Relaxed structures from a DFT study of Fe on Ga's site next to Si on Ga's site in Ga2O3 (C2/m)

They can include metastable forms and reference structures, such as a clean host or a free molecule. Learned potentials proposed many of the starting structures, and made any amorphous part.

A periodic cell (FeGa66O102Si, charge +2, net moment 4 μB), relaxed in HSE06:
170
Lattice="-3.3664 -4.563 -11.2802 -1.3865 -12.168 5.6401 -10.8923 6.084 -5.6401" pbc="T T T"
Ga -13.562 1.522 -15.271
O -13.119 -4.558 -13.474
O -13.107 -1.516 -13.481
O -13.099 1.531 -13.493
Ga -10.202 -0.009 -12.959
Ga -10.204 -3.042 -12.937
O -9.21 -1.522 -12.664
O -9.219 -4.561 -12.626
Ga -13.449 -6.067 -12.309
Ga -13.438 -3.032 -12.319
Ga -13.431 0.008 -12.33
O -11.534 0.021 -11.653
O -11.549 -6.086 -11.621
O -5.416 -4.568 -11.635
O -11.541 -3.043 -11.632
O -13.609 -7.6 -10.897
O -7.464 -6.093 -10.895
O -13.597 -4.561 -10.902
O -7.465 -3.043 -10.916
O -13.588 -1.508 -10.913
Ga -11.701 -10.65 -10.254
Ga -11.719 -7.6 -10.23
Ga -5.569 -6.084 -10.237
Ga -11.703 -4.559 -10.224
Ga -5.585 -3.051 -10.221
Ga -11.694 -1.512 -10.234
Ga -11.688 1.538 -10.244
O -9.798 -7.625 -9.885
O -3.656 -6.086 -9.908
O -9.778 -1.504 -9.911
O -9.756 1.586 -9.943
O -9.779 -4.576 -9.847
Ga -8.8 -9.148 -9.663
Ga -8.814 -6.109 -9.623
Ga -8.8 -3.032 -9.611
Ga -8.805 0.032 -9.631
O -12.052 -12.16 -9.096
O -12.033 -9.127 -9.078
O -5.93 -7.608 -9.084
O -5.943 -4.579 -9.058
O -12.026 -3.039 -9.07
O -5.927 -1.525 -9.072
O -12.01 0.023 -9.086
O -11.965 3.081 -9.092
O -12.017 -6.092 -9.048
O -8.324 -12.203 -7.874
O -8.354 -9.153 -7.869
O -8.351 0.018 -7.854
O -8.354 -3.048 -7.827
O -8.443 -6.181 -7.742
Ga -5.451 -13.684 -7.288
Ga -5.45 -10.638 -7.302
Ga -11.582 -9.155 -7.312
Ga -5.446 -7.594 -7.327
Ga -11.576 -6.078 -7.282
Ga -5.474 -4.568 -7.285
Ga -11.582 -3.035 -7.297
Ga -5.467 -1.525 -7.295
Ga -11.577 0.009 -7.304
Ga -11.579 3.055 -7.295
O -4.472 -12.159 -6.994
O -10.578 -10.659 -7.032
O -4.48 -9.108 -6.99
O -10.537 -7.622 -6.973
O -4.474 -6.082 -6.993
O -10.594 -4.564 -6.962
O -4.486 -3.051 -7.001
O -10.595 -1.517 -7.007
O -10.594 1.534 -7.015
O -10.591 4.582 -7.022
Ga -8.686 -13.713 -6.696
Ga -8.671 -10.71 -6.734
Fe -8.693 -7.658 -6.69
Ga -2.562 -3.039 -6.691
Ga -8.687 -1.495 -6.69
Ga -8.689 1.53 -6.69
Ga -8.714 -4.503 -6.619
O -6.902 -7.568 -6.068
O -6.802 -13.687 -6.002
O -6.818 -10.61 -6.012
O -12.899 -9.079 -6.004
O -12.92 -6.096 -5.995
O -6.851 -4.62 -5.992
O -12.912 -3.082 -5.989
O -6.811 -1.53 -5.994
O -6.81 1.532 -6.008
O -8.847 -12.148 -5.295
O -8.86 -9.017 -5.324
O -2.691 -4.539 -5.28
O -2.722 -1.518 -5.277
O -8.854 0 -5.275
O -8.852 3.052 -5.283
O -8.854 -3.044 -5.25
O -8.963 -6.025 -5.042
Ga -6.971 -12.18 -4.59
Ga -6.94 -9.145 -4.578
Ga -13.131 -7.574 -4.606
Ga -6.96 -3.014 -4.563
Ga -6.973 0.007 -4.583
Ga -6.965 3.037 -4.595
Ga -6.969 -6.043 -4.525
O -5.055 -15.215 -4.269
O -5.063 -12.159 -4.266
O -5.044 -9.117 -4.286
O -5.048 -6.086 -4.283
O -5.051 -3.046 -4.274
O -11.172 -1.552 -4.265
O -5.06 -0.005 -4.272
O -11.181 1.514 -4.264
O -11.076 -7.417 -4.238
O -11.092 -4.697 -4.212
Ga -4.08 -13.686 -3.975
Ga -4.059 -10.646 -3.979
Ga -10.193 -9.052 -3.976
Ga -4.044 -7.6 -3.984
Ga -4.051 -4.563 -3.992
Ga -10.184 -3.061 -3.951
Ga -4.071 -1.521 -3.977
Ga -10.197 -0.013 -3.975
Ga -10.193 3.037 -3.978
Si -10.199 -6.052 -3.939
O -7.27 -7.609 -3.454
O -7.332 -10.638 -3.445
O -7.278 -4.531 -3.402
O -7.307 -1.51 -3.414
O -7.305 1.525 -3.431
O -9.778 -6.067 -2.356
O -3.614 -13.687 -2.201
O -3.596 -10.652 -2.205
O -9.738 -9.097 -2.216
O -3.581 -7.616 -2.211
O -3.583 -4.564 -2.22
O -9.749 -3.04 -2.182
O -3.597 -1.522 -2.204
O -3.595 1.507 -2.214
Ga -6.854 -10.645 -1.663
Ga -6.821 -7.606 -1.665
Ga -6.813 -4.555 -1.632
Ga -6.837 -1.517 -1.642
O -5.871 -12.167 -1.38
O -5.848 -9.132 -1.388
O -5.832 -6.086 -1.378
O -11.985 -4.562 -1.371
O -5.84 -3.032 -1.342
Ga -3.961 -12.168 -1.056
Ga -3.931 -9.133 -1.05
Ga -3.911 -6.09 -1.063
Ga -3.921 -3.047 -1.056
Ga -10.082 -7.609 -1.036
Ga -10.089 -4.538 -1.024
Ga -3.94 -0.004 -1.045
O -8.197 -7.576 -0.403
O -2.03 -6.095 -0.368
O -8.195 -4.574 -0.375
O -2.037 -3.039 -0.369
O -10.243 -6.074 0.314
O -4.082 -4.574 0.346
O -4.104 -10.661 0.36
O -4.077 -7.628 0.355
Ga -2.233 -10.659 1.041
Ga -2.193 -7.614 1.047
Ga -2.195 -4.572 1.037
O -6.439 -9.133 1.348
O -6.422 -6.101 1.353
Ga -5.435 -7.626 1.634
Ga -5.458 -10.656 1.655
O -2.54 -12.162 2.206
O -2.484 -9.152 2.201
O -2.536 -6.09 2.202
Ga -2.096 -12.159 3.99

A periodic cell (FeGa66O102Si, charge +1, net moment 5 μB), relaxed in HSE06:
170
Lattice="-3.3664 -4.563 -11.2802 -1.3865 -12.168 5.6401 -10.8923 6.084 -5.6401" pbc="T T T"
Ga -13.566 1.511 -15.266
O -13.168 -4.529 -13.48
O -13.105 -1.521 -13.487
O -13.164 1.485 -13.474
Ga -10.186 -3.041 -12.938
Ga -10.191 -0.003 -12.945
O -9.205 -4.567 -12.641
O -9.203 -1.52 -12.649
Ga -13.455 -6.071 -12.329
Ga -13.417 -3.021 -12.318
Ga -13.414 -0.022 -12.312
O -11.566 -6.066 -11.651
O -5.405 -4.566 -11.64
O -11.541 -3.034 -11.647
O -11.537 -0.006 -11.645
O -13.613 -7.595 -10.919
O -7.447 -6.106 -10.888
O -13.623 -4.527 -10.934
O -7.454 -3.05 -10.911
O -13.608 -1.519 -10.928
Ga -11.722 -10.651 -10.244
Ga -11.732 -7.603 -10.234
Ga -5.564 -6.074 -10.235
Ga -11.717 -4.554 -10.241
Ga -5.567 -3.047 -10.232
Ga -11.694 -1.519 -10.228
Ga -11.702 1.521 -10.23
O -9.816 -7.602 -9.908
O -3.666 -6.097 -9.9
O -9.805 -4.55 -9.921
O -9.785 -1.518 -9.908
O -9.785 1.525 -9.914
Ga -8.835 -9.133 -9.641
Ga -8.832 -6.073 -9.64
Ga -8.802 -3.04 -9.617
Ga -8.8 0.004 -9.618
O -12.05 -12.17 -9.079
O -12.069 -9.133 -9.08
O -12.069 -6.073 -9.086
O -5.898 -4.58 -9.072
O -12.053 -3.036 -9.079
O -5.904 -1.539 -9.065
O -12.044 0.001 -9.078
O -12.054 3.036 -9.063
O -5.868 -7.607 -8.908
O -8.362 -9.157 -7.872
O -8.364 -6.051 -7.869
O -8.345 -12.169 -7.848
O -8.346 -3.039 -7.841
O -8.349 0.003 -7.841
Ga -5.448 -13.666 -7.3
Ga -5.473 -10.608 -7.306
Ga -11.613 -9.133 -7.305
Si -5.444 -7.606 -7.319
Ga -11.616 -6.078 -7.309
Ga -5.473 -4.607 -7.299
Ga -11.593 -3.041 -7.302
Ga -5.45 -1.551 -7.288
Ga -11.586 0 -7.302
Ga -11.595 3.044 -7.284
O -4.558 -8.973 -7.059
O -4.557 -6.241 -7.055
O -4.48 -12.123 -7.008
O -10.603 -10.642 -7.011
O -10.631 -7.605 -7.031
O -10.61 -4.568 -7.013
O -4.48 -3.092 -6.996
O -10.602 -1.522 -7.013
O -10.606 1.524 -7.002
O -10.608 4.566 -7.006
Ga -8.677 -13.69 -6.688
Ga -8.69 -10.659 -6.684
Fe -8.694 -7.604 -6.746
Ga -8.698 -4.55 -6.682
Ga -2.564 -3.059 -6.675
Ga -8.687 -1.517 -6.685
Ga -8.685 1.524 -6.69
O -6.66 -7.604 -6.203
O -6.792 -13.685 -6
O -6.791 -10.635 -6.001
O -12.95 -9.147 -6
O -12.947 -6.091 -6.003
O -6.794 -4.576 -5.996
O -6.797 -1.527 -5.994
O -6.795 1.517 -5.997
O -8.839 -12.166 -5.274
O -8.808 -9.122 -5.271
O -8.812 -6.089 -5.271
O -2.726 -4.596 -5.282
O -8.848 -3.046 -5.275
O -2.714 -1.537 -5.266
O -8.851 0.003 -5.274
O -8.846 3.041 -5.281
Ga -6.954 -12.191 -4.583
Ga -6.949 -9.174 -4.578
Ga -13.1 -7.61 -4.587
Ga -6.95 -6.037 -4.579
Ga -6.959 -3.021 -4.584
Ga -6.958 0.007 -4.587
Ga -6.954 3.041 -4.597
O -5.043 -15.219 -4.268
O -5.042 -12.177 -4.266
O -5.039 -9.136 -4.304
O -11.176 -7.609 -4.286
O -5.038 -6.073 -4.296
O -11.179 -4.569 -4.281
O -5.044 -3.037 -4.252
O -11.186 -1.52 -4.277
O -5.042 -0.001 -4.254
O -11.194 1.528 -4.262
Ga -4.057 -13.699 -3.974
Ga -4.056 -10.656 -3.975
Ga -10.18 -9.124 -3.989
Ga -4.069 -7.606 -3.989
Ga -10.187 -6.087 -3.993
Ga -4.053 -4.555 -3.965
Ga -10.201 -3.043 -3.984
Ga -4.052 -1.519 -3.963
Ga -10.203 0.002 -3.991
Ga -10.185 3.038 -3.987
O -7.241 -7.605 -3.493
O -7.287 -10.671 -3.423
O -7.295 -4.542 -3.423
O -7.307 -1.509 -3.425
O -7.296 1.525 -3.428
O -3.611 -13.711 -2.195
O -3.604 -10.657 -2.203
O -9.728 -9.123 -2.211
O -3.61 -7.61 -2.216
O -9.737 -6.081 -2.214
O -3.596 -4.559 -2.189
O -9.756 -3.026 -2.206
O -3.587 -1.528 -2.185
O -3.588 1.521 -2.203
Ga -6.837 -7.607 -1.683
Ga -6.841 -1.515 -1.654
Ga -6.832 -10.666 -1.644
Ga -6.841 -4.556 -1.647
O -5.852 -12.193 -1.358
O -5.853 -9.131 -1.389
O -5.851 -6.082 -1.386
O -11.993 -4.548 -1.371
O -5.854 -3.036 -1.352
Ga -10.074 -7.603 -1.055
Ga -3.935 -6.094 -1.051
Ga -10.08 -4.556 -1.055
Ga -3.94 -12.181 -1.039
Ga -3.938 -9.133 -1.049
Ga -3.943 -3.041 -1.028
Ga -3.925 0.005 -1.046
O -2.048 -9.126 -0.369
O -8.182 -7.605 -0.384
O -2.046 -6.084 -0.369
O -8.195 -4.556 -0.365
O -2.037 -3.045 -0.302
O -4.099 -10.647 0.364
O -4.097 -7.598 0.36
O -10.243 -6.09 0.359
O -4.086 -4.544 0.387
Ga -2.207 -10.649 1.046
Ga -2.205 -7.611 1.04
Ga -2.2 -4.58 1.039
O -6.428 -9.127 1.366
O -6.442 -6.092 1.35
Ga -5.44 -10.646 1.663
Ga -5.444 -7.605 1.657
O -2.541 -12.17 2.205
O -2.536 -9.122 2.204
O -2.534 -6.075 2.201
Ga -2.081 -12.158 3.978

A periodic cell (FeGa66O102Si, net moment 4 μB), relaxed in HSE06:
170
Lattice="-3.3664 -4.563 -11.2802 -1.3865 -12.168 5.6401 -10.8923 6.084 -5.6401" pbc="T T T"
Ga -13.553 1.518 -15.26
O -13.129 -4.556 -13.494
O -13.103 -1.53 -13.483
O -13.121 1.512 -13.478
Ga -10.193 0.01 -12.95
Ga -10.201 -3.031 -12.94
O -9.205 -1.514 -12.652
O -9.205 -4.546 -12.621
Ga -13.439 -6.093 -12.325
Ga -13.448 -3.051 -12.324
Ga -13.433 -0.009 -12.325
O -11.56 -5.958 -11.676
O -5.442 -4.595 -11.638
O -11.533 -3.041 -11.634
O -11.539 -0.005 -11.649
O -13.67 -7.605 -10.98
O -13.636 -4.533 -10.925
O -7.454 -3.046 -10.918
O -13.595 -1.526 -10.916
O -7.553 -6.055 -10.717
Ga -11.711 -10.632 -10.24
Fe -11.703 -7.588 -10.227
Ga -5.568 -6.081 -10.206
Ga -11.751 -4.582 -10.242
Ga -5.561 -3.036 -10.227
Ga -11.691 -1.527 -10.247
Ga -11.709 1.518 -10.233
O -3.658 -6.088 -9.901
O -9.665 -4.71 -9.852
O -9.769 -1.557 -9.915
O -9.796 1.507 -9.901
O -9.619 -7.431 -9.841
Ga -8.779 -9.079 -9.613
Si -8.769 -6.066 -9.585
Ga -8.778 -3.073 -9.613
Ga -8.806 -0.017 -9.619
O -12.027 -12.176 -9.084
O -5.906 -7.611 -9.072
O -5.891 -4.552 -9.064
O -11.974 -3.047 -9.088
O -5.915 -1.522 -9.068
O -12.031 -0.011 -9.082
O -12.061 3.037 -9.067
O -12.089 -9.217 -9.039
O -12.11 -5.965 -9.026
O -8.357 -6.061 -7.99
O -8.345 -12.154 -7.851
O -8.348 -9.112 -7.837
O -8.346 -3.038 -7.839
O -8.358 0.003 -7.841
Ga -5.457 -10.647 -7.306
Ga -11.598 -9.134 -7.306
Ga -5.449 -7.606 -7.299
Ga -11.602 -6.064 -7.302
Ga -5.43 -4.561 -7.294
Ga -11.578 -3.046 -7.299
Ga -5.446 -1.52 -7.294
Ga -11.589 -0.003 -7.304
Ga -11.613 3.042 -7.289
O -4.471 -12.164 -7.03
O -10.591 -10.646 -6.983
O -4.474 -9.125 -7.012
O -10.604 -7.595 -7.038
O -4.459 -6.09 -7.005
O -10.577 -4.558 -6.994
O -4.46 -3.038 -6.989
O -10.598 -1.519 -7.007
O -10.618 1.525 -7.003
O -10.618 4.553 -7.005
Ga -8.681 -13.67 -6.692
Ga -8.687 -10.644 -6.683
Ga -8.708 -7.613 -6.684
Ga -8.685 -4.538 -6.678
Ga -2.541 -3.043 -6.689
Ga -8.687 -1.509 -6.677
Ga -8.695 1.527 -6.68
O -6.795 -13.694 -6.003
O -6.802 -10.64 -6.004
O -12.937 -9.126 -5.993
O -6.819 -7.582 -6.031
O -12.941 -6.084 -5.992
O -6.804 -4.575 -6.027
O -6.793 -1.521 -5.998
O -6.795 1.516 -6.001
O -8.843 -12.173 -5.273
O -8.855 -9.121 -5.272
O -8.86 -6.083 -5.334
O -2.705 -4.572 -5.275
O -8.842 -3.034 -5.27
O -2.717 -1.523 -5.26
O -8.85 0.001 -5.271
O -8.851 3.032 -5.275
Ga -6.958 -12.169 -4.588
Ga -6.969 -9.128 -4.591
Ga -13.105 -7.609 -4.592
Ga -6.953 -6.085 -4.613
Ga -6.956 -3.031 -4.585
Ga -6.952 0.007 -4.59
Ga -6.952 3.047 -4.602
O -5.045 -15.215 -4.264
O -5.055 -12.169 -4.263
O -5.06 -9.119 -4.275
O -11.186 -7.614 -4.287
O -5.042 -6.089 -4.284
O -11.185 -4.564 -4.28
O -5.041 -3.042 -4.252
O -11.188 -1.522 -4.281
O -11.191 1.526 -4.282
O -5.034 0.008 -4.25
Ga -4.045 -13.689 -3.995
Ga -4.072 -10.646 -3.981
Ga -10.203 -9.135 -3.976
Ga -4.054 -7.61 -3.99
Ga -10.202 -6.089 -4.002
Ga -4.054 -4.569 -3.993
Ga -10.199 -3.042 -3.981
Ga -4.056 -1.518 -3.957
Ga -10.206 0.002 -3.985
Ga -10.192 3.039 -3.978
O -7.307 -7.596 -3.45
O -7.289 -4.568 -3.457
O -7.303 -10.647 -3.433
O -7.27 -1.513 -3.428
O -7.282 1.525 -3.434
O -3.611 -13.69 -2.205
O -3.623 -10.642 -2.205
O -9.746 -9.128 -2.203
O -3.583 -7.616 -2.218
O -9.76 -6.095 -2.229
O -3.597 -4.578 -2.217
O -9.719 -3.043 -2.218
O -3.586 1.538 -2.21
O -3.658 -1.526 -2.146
Ga -6.838 -10.646 -1.659
Ga -6.848 -7.606 -1.669
Ga -6.859 -4.586 -1.671
Ga -6.839 -1.504 -1.644
O -5.853 -12.166 -1.36
O -5.853 -9.122 -1.38
O -5.838 -6.095 -1.397
O -12.001 -4.577 -1.382
O -5.879 -3.053 -1.335
Ga -3.935 -12.168 -1.05
Ga -3.937 -9.129 -1.05
Ga -3.934 -6.105 -1.059
Ga -3.962 -3.089 -1.061
Ga -3.94 0.043 -1.051
Ga -10.08 -7.599 -1.048
Ga -10.068 -4.563 -1.044
O -2.041 -9.128 -0.374
O -8.184 -7.625 -0.371
O -2.048 -6.078 -0.372
O -8.194 -4.671 -0.407
O -2.09 -3.01 -0.359
O -10.256 -6.11 0.349
O -4.097 -4.552 0.349
O -4.096 -10.642 0.362
O -4.095 -7.602 0.354
Ga -2.21 -10.653 1.049
Ga -2.207 -7.61 1.043
Ga -2.206 -4.564 1.043
O -6.419 -9.107 1.365
O -6.404 -6.032 1.367
Ga -5.438 -10.629 1.654
Ga -5.443 -7.574 1.653
O -2.559 -12.177 2.212
O -2.543 -9.128 2.2
O -2.554 -6.081 2.196
Ga -2.095 -12.178 3.987
Ga -2.078 -9.13 3.979

A periodic cell (FeGa66O102Si, charge +2, net moment 4 μB), relaxed in DD-r2SCAN (26.5% exact exchange):
170
Lattice="-3.3153 -4.5262 -11.2031 -1.3831 -12.0698 5.6015 -10.7797 6.0349 -5.6015" pbc="T T T"
Ga -13.401 1.508 -15.165
O -12.964 -4.523 -13.382
O -12.952 -1.505 -13.388
O -12.942 1.518 -13.399
Ga -10.089 -0.01 -12.87
Ga -10.091 -3.019 -12.85
O -9.099 -1.511 -12.58
O -9.108 -4.526 -12.544
Ga -13.299 -6.021 -12.225
Ga -13.288 -3.01 -12.233
Ga -13.281 0.007 -12.244
O -11.404 0.019 -11.568
O -11.417 -6.039 -11.541
O -5.343 -4.532 -11.55
O -11.41 -3.02 -11.55
O -13.464 -7.541 -10.828
O -7.378 -6.045 -10.825
O -13.453 -4.525 -10.831
O -7.378 -3.02 -10.845
O -13.443 -1.498 -10.841
Ga -11.575 -10.565 -10.184
Ga -11.592 -7.541 -10.163
Ga -5.501 -6.036 -10.165
Ga -11.577 -4.523 -10.156
Ga -5.516 -3.028 -10.15
Ga -11.569 -1.502 -10.164
Ga -11.563 1.522 -10.173
O -9.652 1.566 -9.871
O -9.691 -7.564 -9.814
O -3.606 -6.037 -9.836
O -9.673 -4.54 -9.78
O -9.673 -1.494 -9.841
Ga -8.696 -9.075 -9.591
Ga -8.71 -6.06 -9.556
Ga -8.701 0.027 -9.564
Ga -8.697 -3.009 -9.547
O -11.931 -12.063 -9.033
O -11.914 -9.055 -9.018
O -5.867 -7.547 -9.018
O -11.9 -6.044 -8.99
O -5.88 -4.543 -8.994
O -11.907 -3.017 -9.008
O -5.863 -1.515 -9.009
O -11.892 0.019 -9.021
O -11.845 3.052 -9.027
O -8.225 -12.105 -7.819
O -8.255 -9.079 -7.811
O -8.254 -3.024 -7.776
O -8.251 0.015 -7.8
O -8.339 -6.121 -7.694
Ga -11.468 -9.082 -7.264
Ga -5.384 -7.534 -7.275
Ga -11.461 0.006 -7.252
Ga -5.392 -13.576 -7.237
Ga -5.391 -10.554 -7.249
Ga -11.465 -6.028 -7.237
Ga -5.414 -4.531 -7.233
Ga -11.467 -3.011 -7.248
Ga -5.407 -1.514 -7.245
Ga -11.463 3.028 -7.244
O -10.466 -10.573 -6.985
O -4.428 -3.027 -6.954
O -10.482 -1.507 -6.962
O -10.481 1.519 -6.968
O -10.478 4.543 -6.977
O -4.416 -12.063 -6.948
O -4.423 -9.037 -6.943
O -10.433 -7.558 -6.93
O -4.416 -6.033 -6.946
O -10.483 -4.528 -6.919
Ga -8.577 -10.623 -6.685
Ga -8.59 -13.603 -6.648
Fe -8.602 -7.592 -6.634
Ga -8.618 -4.467 -6.582
Ga -2.523 -3.015 -6.643
Ga -8.592 -1.485 -6.644
Ga -8.594 1.515 -6.641
O -6.725 -13.579 -5.956
O -6.741 -10.526 -5.964
O -12.765 -9.008 -5.957
O -6.818 -7.506 -6.018
O -6.734 -1.52 -5.95
O -6.733 1.517 -5.962
O -12.787 -6.047 -5.95
O -6.774 -4.582 -5.946
O -12.778 -3.058 -5.943
O -8.757 -12.052 -5.261
O -8.77 -8.953 -5.283
O -2.659 -4.505 -5.245
O -8.766 -3.023 -5.22
O -2.689 -1.508 -5.243
O -8.764 -0.001 -5.243
O -8.762 3.026 -5.249
O -8.873 -5.991 -5.02
Ga -6.898 -12.083 -4.558
Ga -12.997 -7.517 -4.573
Ga -6.901 0.005 -4.553
Ga -6.894 3.011 -4.563
Ga -6.868 -9.075 -4.541
Ga -6.894 -5.997 -4.494
Ga -6.889 -2.993 -4.535
O -4.99 -9.045 -4.253
O -5.001 -15.093 -4.236
O -5.009 -12.062 -4.233
O -10.971 -7.366 -4.208
O -4.994 -6.039 -4.25
O -10.983 -4.66 -4.185
O -4.998 -3.024 -4.241
O -11.062 -1.539 -4.234
O -5.007 -0.007 -4.239
O -11.072 1.502 -4.231
Ga -4.008 -10.561 -3.95
Ga -3.992 -7.541 -3.954
Ga -4 -4.528 -3.963
Ga -4.029 -13.576 -3.947
Ga -10.09 -8.988 -3.945
Si -10.097 -6.009 -3.915
Ga -10.079 -3.036 -3.926
Ga -4.02 -1.511 -3.949
Ga -10.09 -0.013 -3.947
Ga -10.085 3.011 -3.949
O -7.265 -10.556 -3.418
O -7.203 -7.55 -3.427
O -7.215 -4.498 -3.379
O -7.241 -1.5 -3.392
O -7.239 1.511 -3.407
O -9.676 -6.022 -2.342
O -3.566 -13.578 -2.186
O -3.548 -10.568 -2.19
O -9.636 -9.027 -2.199
O -3.534 -7.556 -2.194
O -3.537 -4.528 -2.203
O -9.647 -3.018 -2.17
O -3.55 -1.512 -2.189
O -3.548 1.494 -2.198
Ga -6.757 -7.547 -1.651
Ga -6.79 -10.562 -1.65
Ga -6.749 -4.52 -1.622
Ga -6.775 -1.507 -1.633
O -5.809 -12.071 -1.371
O -5.787 -9.061 -1.38
O -5.772 -6.039 -1.371
O -11.868 -4.528 -1.365
O -5.78 -3.009 -1.337
Ga -3.871 -6.042 -1.052
Ga -3.918 -12.071 -1.046
Ga -3.889 -9.061 -1.04
Ga -9.984 -7.549 -1.028
Ga -9.99 -4.504 -1.018
Ga -3.881 -3.023 -1.045
Ga -3.899 -0.005 -1.037
O -8.117 -7.518 -0.396
O -2.009 -6.046 -0.359
O -8.115 -4.539 -0.371
O -2.015 -3.016 -0.36
O -10.149 -6.027 0.309
O -4.048 -4.538 0.343
O -4.068 -10.575 0.356
O -4.042 -7.567 0.351
Ga -2.212 -10.574 1.035
Ga -2.177 -7.553 1.041
Ga -2.18 -4.535 1.032
O -6.383 -9.06 1.343
O -6.367 -6.053 1.348
Ga -5.404 -10.571 1.645
Ga -5.383 -7.565 1.625
O -2.524 -12.066 2.192
O -2.471 -9.079 2.187
O -2.525 -6.042 2.19
Ga -2.09 -12.063 3.963

A periodic cell (FeGa66O102Si, charge +1, net moment 5 μB), relaxed in DD-r2SCAN (26.5% exact exchange):
170
Lattice="-3.3153 -4.5262 -11.2031 -1.3831 -12.0698 5.6015 -10.7797 6.0349 -5.6015" pbc="T T T"
Ga -13.406 1.5 -15.163
O -13.011 -4.494 -13.391
O -12.953 -1.508 -13.396
O -13.008 1.476 -13.385
Ga -10.073 -3.017 -12.852
Ga -10.079 -0.002 -12.858
O -9.094 -4.529 -12.559
O -9.092 -1.507 -12.567
Ga -13.304 -6.023 -12.247
Ga -13.271 -2.997 -12.236
Ga -13.269 -0.02 -12.229
O -11.434 -6.017 -11.569
O -5.332 -4.529 -11.558
O -11.411 -3.009 -11.566
O -11.408 -0.005 -11.564
O -13.468 -7.533 -10.851
O -13.479 -4.49 -10.865
O -13.463 -1.506 -10.858
O -7.36 -6.055 -10.817
O -7.367 -3.025 -10.842
Ga -11.596 -10.565 -10.176
Ga -11.606 -7.541 -10.166
Ga -5.495 -6.024 -10.166
Ga -11.592 -4.516 -10.174
Ga -5.498 -3.021 -10.164
Ga -11.57 -1.506 -10.161
Ga -11.578 1.508 -10.163
O -9.699 -4.512 -9.853
O -9.709 -7.54 -9.838
O -3.615 -6.047 -9.831
O -9.68 -1.505 -9.84
O -9.679 1.513 -9.845
Ga -8.732 -9.059 -9.575
Ga -8.729 -6.023 -9.575
Ga -8.698 -3.015 -9.553
Ga -8.696 0.004 -9.554
O -11.93 -12.071 -9.017
O -11.949 -9.059 -9.02
O -11.95 -6.023 -9.026
O -5.832 -4.542 -9.01
O -11.933 -3.011 -9.019
O -5.841 -1.525 -9.005
O -11.925 0.001 -9.017
O -11.933 3.011 -9.003
O -5.801 -7.545 -8.848
O -8.245 -12.071 -7.797
O -8.258 -9.086 -7.821
O -8.26 -5.998 -7.819
O -8.245 -3.013 -7.79
O -8.249 0.004 -7.791
Ga -5.389 -13.557 -7.251
Ga -5.41 -10.525 -7.257
Ga -11.497 -9.06 -7.258
Si -5.378 -7.544 -7.268
Ga -11.501 -6.028 -7.262
Ga -11.476 -3.016 -7.255
Ga -11.469 0 -7.254
Ga -5.411 -4.565 -7.25
Ga -5.391 -1.535 -7.241
Ga -11.48 3.019 -7.236
O -4.422 -12.028 -6.964
O -10.489 -10.555 -6.967
O -4.497 -8.904 -7.011
O -10.521 -7.543 -6.988
O -4.496 -6.186 -7.008
O -10.495 -4.53 -6.97
O -4.422 -3.063 -6.952
O -10.487 -1.51 -6.969
O -10.492 1.512 -6.959
O -10.494 4.528 -6.963
Fe -8.598 -7.543 -6.692
Ga -8.582 -13.58 -6.643
Ga -8.594 -10.573 -6.642
Ga -8.601 -4.512 -6.64
Ga -2.526 -3.032 -6.631
Ga -8.592 -1.503 -6.641
Ga -8.59 1.512 -6.646
O -6.582 -7.542 -6.152
O -6.715 -13.575 -5.957
O -6.713 -10.55 -5.957
O -12.816 -9.073 -5.957
O -12.812 -6.041 -5.959
O -6.716 -4.537 -5.953
O -6.72 -1.513 -5.951
O -6.718 1.506 -5.955
O -2.695 -4.558 -5.251
O -8.756 3.017 -5.251
O -8.749 -12.067 -5.244
O -8.718 -9.048 -5.239
O -8.722 -6.04 -5.24
O -8.758 -3.021 -5.245
O -2.682 -1.523 -5.236
O -8.761 0.003 -5.244
Ga -6.882 -12.09 -4.554
Ga -12.97 -7.548 -4.558
Ga -6.887 -2.997 -4.555
Ga -6.886 0.007 -4.558
Ga -6.883 3.017 -4.568
Ga -6.874 -9.099 -4.548
Ga -6.876 -5.988 -4.549
O -4.984 -9.06 -4.272
O -11.066 -7.548 -4.256
O -4.983 -6.024 -4.264
O -11.068 -4.532 -4.251
O -4.99 -15.095 -4.238
O -4.988 -12.077 -4.235
O -4.992 -3.012 -4.221
O -11.074 -1.508 -4.247
O -4.99 -0.001 -4.224
O -11.082 1.516 -4.231
Ga -10.074 -9.051 -3.963
Ga -4.015 -7.544 -3.96
Ga -10.08 -6.038 -3.966
Ga -10.092 -3.018 -3.959
Ga -10.094 0.002 -3.965
Ga -10.076 3.014 -3.961
Ga -4.006 -13.587 -3.948
Ga -4.005 -10.569 -3.948
Ga -4.002 -4.517 -3.937
Ga -4.002 -1.506 -3.937
O -7.173 -7.542 -3.47
O -7.22 -10.583 -3.4
O -7.227 -4.505 -3.401
O -7.24 -1.496 -3.403
O -7.23 1.513 -3.406
O -3.564 -13.598 -2.183
O -3.558 -10.57 -2.189
O -9.624 -9.049 -2.199
O -3.563 -7.547 -2.2
O -9.633 -6.033 -2.201
O -3.55 -4.521 -2.174
O -9.651 -3.003 -2.194
O -3.541 -1.515 -2.172
O -3.543 1.508 -2.19
Ga -6.774 -7.545 -1.673
Ga -6.769 -10.578 -1.635
Ga -6.778 -4.518 -1.638
Ga -6.778 -1.503 -1.644
O -5.792 -12.092 -1.353
O -5.793 -9.055 -1.382
O -5.791 -6.032 -1.38
O -11.874 -4.513 -1.367
O -5.794 -3.011 -1.346
Ga -3.9 -12.081 -1.033
Ga -3.897 -9.058 -1.041
Ga -9.976 -7.542 -1.049
Ga -3.894 -6.043 -1.043
Ga -9.981 -4.52 -1.05
Ga -3.902 -3.016 -1.021
Ga -3.885 0.004 -1.039
O -2.026 -9.052 -0.364
O -8.101 -7.543 -0.379
O -2.023 -6.034 -0.363
O -8.114 -4.52 -0.36
O -2.015 -3.02 -0.299
O -4.064 -10.56 0.357
O -4.062 -7.536 0.353
O -10.149 -6.04 0.35
O -4.05 -4.508 0.381
Ga -2.189 -10.563 1.037
Ga -2.187 -7.549 1.032
Ga -2.182 -4.542 1.032
O -6.387 -6.043 1.342
O -6.373 -9.053 1.359
Ga -5.391 -7.544 1.644
Ga -5.387 -10.56 1.651
O -2.529 -12.072 2.188
O -2.524 -9.049 2.188
O -2.518 -6.026 2.186
Ga -2.073 -12.06 3.949
